Within rev-vdW-DF2, CH2CHC adsorbed on Co/Si-terminated CoSi(100) is found to have a net atoms-in-molecules (AIM) charge of the adsorbate of -1.57 e, a Δφ on adsorption at 1.17 nm² per adsorbate of -0.25 eV and a highest harmonic vibrational frequency of the adsorbate of 3118 cm⁻¹.

Within rev-vdW-DF2, Ti(N(CH3)2)2(HCl)N adsorbed on N/Ti-terminated TiN(100) (remark: some starts fell apart, so it may be short-lived) is found to have a net atoms-in-molecules (AIM) charge of the adsorbate of -0.57 e, a Δφ on adsorption at 1.07 nm² per adsorbate of -0.59 eV and a highest harmonic vibrational frequency of the adsorbate of 3044 cm⁻¹.

adsorbed CH3NC(CH3)(O)NCH3 on Ru(10-15) was studied in rev-vdW-DF2, where its net atoms-in-molecules (AIM) charge of the adsorbate equals -1.12 e, its Δφ on adsorption at 1.35 nm² per adsorbate equals -0.51 eV and its highest harmonic vibrational frequency of the adsorbate equals 3073 cm⁻¹.

Within rev-vdW-DF2, SiH3SiH2 on N(CH3)2-precovered Mo(110) (2.7 N(CH3)2/nm²) (1.12 nm² cell) (remark: the layer rearranges into a higher form than its reference, and a lower one may exist; an adsorbate has partly split; an adsorbed state may be short-lived) is found to have a net atoms-in-molecules (AIM) charge of the adsorbate of -1.04 e, an adsorption-induced work function change of 0.12 eV and a highest harmonic vibrational frequency of the adsorbate of 2092 cm⁻¹.

Ir(CH2CHCH2)2 adsorbed on Ir(111) precovered with 3.7 CH3C per nm² (1.61 nm² cell) was studied in rev-vdW-DF2, where its net atoms-in-molecules (AIM) charge of the adsorbate equals 0.04 e, its adsorption-induced work function change equals -0.41 eV and its highest harmonic vibrational frequency of the adsorbate equals 3091 cm⁻¹.

benzotriazole adsorbed on bare RuAl(110) (coverage 1.00 per nm², intact) was studied in r2SCAN+rVV10, where its net QTAIM charge of the adsorbate equals -0.88 e and its work function change upon adsorption equals -0.84 eV.

Within r2SCAN+rVV10, Si(100)-(2×1) with one OH and one H on each dimer (OH all on the same side of the row) and adsorbed WCl5 (coverage 0.85 per nm², intact) is found to have a net QTAIM charge of the adsorbate of -0.16 e, a vacuum level shift upon adsorption of 0.78 eV and a size of the Hirshfeld-partitioned spin moment on the adsorbed species of 0.98 μB.

Within rev-vdW-DF2, B* on Si-terminated IrSi(011) (lattice axes b < a < c) is found to have a net atoms-in-molecules (AIM) charge of the adsorbate of 0.05 e, a Δφ on adsorption at 1.57 nm² per adsorbate of -0.02 eV and a highest harmonic vibrational frequency of the adsorbate of 542 cm⁻¹.

W(CO)6 adsorbed on amorphous SiO2 with 4.1 OH per nm² (coverage 0.69 per nm², intact) was studied in r2SCAN+rVV10 (remark: one small patch, and a learned potential made the glass; the surface is metastable, as it has a lower form), where its net QTAIM charge of the adsorbate equals 0.00 e and its vacuum level shift upon adsorption equals 0.08 eV.

Within rev-vdW-DF2, Ti(N(CH3)2)2 adsorbed on Si-terminated C49-TiSi2(021) (axes a < c < b) is found to have a net atoms-in-molecules (AIM) charge of the adsorbate of 0.23 e, a Δφ on adsorption at 1.36 nm² per adsorbate of -1.01 eV and a highest harmonic vibrational frequency of the adsorbate of 3009 cm⁻¹.

Within rev-vdW-DF2, SiIN(CH3)2 adsorbed on Si-terminated hexagonal MoSi2(10-11) is found to have a net atoms-in-molecules (AIM) charge of the adsorbate of -0.43 e, a Δφ on adsorption at 1.07 nm² per adsorbate of -0.64 eV and a highest harmonic vibrational frequency of the adsorbate of 3026 cm⁻¹.

MeSH adsorbed on bare α-Al2O3(0001) (coverage 0.73 per nm², intact) was studied in r2SCAN+rVV10, where its net QTAIM charge of the adsorbate equals 0.03 e and its vacuum level shift upon adsorption equals -0.50 eV.

Within r2SCAN+rVV10, Ta(NtBu)(NEt2)3 adsorbed on hydroxylated monoclinic HfO2(-111), with 2.3 terminal OH, 2.3 bridging OH and 2.3 H2O per nm² (coverage 0.57 per nm², intact) is found to have a net QTAIM charge of the adsorbate of 0.10 e and a vacuum level shift upon adsorption of -0.32 eV.

Within r2SCAN+rVV10, EtOH adsorbed on bare NiAl(110) (coverage 1.08 per nm², intact) is found to have a net QTAIM charge of the adsorbate of -0.10 e and a work function change upon adsorption of -1.23 eV.

atomic Al on AlCl-precovered Rh(111) (9.9 AlCl/nm²) (1.01 nm² cell) was studied in rev-vdW-DF2 (remark: the layer rearranges into a higher form than its reference, and a lower one may exist), where its net atoms-in-molecules (AIM) charge of the adsorbate equals 1.94 e, its adsorption-induced work function change equals -0.18 eV and its highest harmonic vibrational frequency of the adsorbate equals 370 cm⁻¹.

Ta(CH2)(CH3) adspecies on the Si termination of TaSi2(10-12) was studied in rev-vdW-DF2, where its net atoms-in-molecules (AIM) charge of the adsorbate equals -0.26 e, its Δφ on adsorption at 1.53 nm² per adsorbate equals -0.31 eV and its highest harmonic vibrational frequency of the adsorbate equals 3003 cm⁻¹.

Within rev-vdW-DF2, adsorbed CH2N on ε-TaN(10-11) (N termination) is found to have a net atoms-in-molecules (AIM) charge of the adsorbate of -1.32 e, a Δφ on adsorption at 1.12 nm² per adsorbate of -0.10 eV and a highest harmonic vibrational frequency of the adsorbate of 2969 cm⁻¹.

Within rev-vdW-DF2, adsorbed CH2NCHC(CH2)O on Cu(111) is found to have a net atoms-in-molecules (AIM) charge of the adsorbate of -0.87 e, a Δφ on adsorption at 0.9 nm² per adsorbate of -0.45 eV and a highest harmonic vibrational frequency of the adsorbate of 3099 cm⁻¹.

adsorbed SiH2Cl on Ni(111) was studied in rev-vdW-DF2, where its net atoms-in-molecules (AIM) charge of the adsorbate equals 0.24 e, its Δφ on adsorption at 0.85 nm² per adsorbate equals -0.13 eV and its highest harmonic vibrational frequency of the adsorbate equals 1671 cm⁻¹.

atomic F adsorbed on a free monolayer of h-BN (coverage 0.74 per nm²) was studied in r2SCAN+rVV10 (remark: the gap nearly closes, so it's sensitive to the cell and method), where its net QTAIM charge of the adsorbate equals -0.83 e, its vacuum level shift upon adsorption equals 0.45 eV and its size of the Hirshfeld-partitioned spin moment on the adsorbed species equals 0.04 μB.

Al(iPr-amd)I adsorbed on Al/Co-terminated CoAl(110) (iPr-amd: N,N'-diisopropylacetamidinate) was studied in rev-vdW-DF2 (remark: a bond is so stretched that an adsorbate may be little more than its pieces; some starts fell apart, so it may be short-lived), where its net atoms-in-molecules (AIM) charge of the adsorbate equals 0.60 e, its Δφ on adsorption at 1.6 nm² per adsorbate equals -1.13 eV and its highest harmonic vibrational frequency of the adsorbate equals 3088 cm⁻¹.

Within r2SCAN+rVV10, CoCp(CO)2 adsorbed on AlN(0001), with NH2 on three in four of the top Al atoms and NH3 on the rest (coverage 1.00 per nm², intact) (remark: the slab has an unscreened polarization field) is found to have a net QTAIM charge of the adsorbate of -0.02 e and a vacuum level shift upon adsorption of -0.30 eV.

the Al/Ir-terminated IrAl(110) surface with adsorbed Al(N(CH3)2)3F was studied in rev-vdW-DF2, where its net atoms-in-molecules (AIM) charge of the adsorbate equals -0.77 e, its Δφ on adsorption at 1.79 nm² per adsorbate equals -0.57 eV and its highest harmonic vibrational frequency of the adsorbate equals 3057 cm⁻¹.

Within r2SCAN+rVV10, acetylacetone (enol) adsorbed on GaN(0001), with OH on three in four of the top Ga atoms and H2O on the rest (coverage 0.95 per nm², intact) (remark: the slab has an unscreened polarization field; the surface is metastable, as it has a lower form) is found to have a net QTAIM charge of the adsorbate of 0.01 e and a vacuum level shift upon adsorption of -0.45 eV.

Within r2SCAN+rVV10, SiMe3(NHSiMe3) adsorbed on bare anatase TiO2(101) (coverage 0.52 per nm², intact) is found to have a net QTAIM charge of the adsorbate of 0.12 e and a vacuum level shift upon adsorption of -0.63 eV.

Within rev-vdW-DF2, SiHI2(ads) on NiSi(111) (Ni/Si-terminated, precovered with Cp at 1.9 × 10¹⁴ cm⁻²) (1.54 nm² cell) is found to have a net atoms-in-molecules (AIM) charge of the adsorbate of -0.16 e, an adsorption-induced work function change of 0.46 eV and a highest harmonic vibrational frequency of the adsorbate of 2046 cm⁻¹.